Simulation summary

melilite-type Sr2MgGe2O7, +0.5% strain applied along the [001] axis | r2SCAN meta-GGA | mean transverse strain -0.125 %